{"formula": "PbPaUS₆", "sg": "P-31c, No. 163", "xc": "r2SCAN+rVV10", "theoretical smallest direct gap [eV]": 0.77, "theoretical band gap with SOC [eV]": 0.59}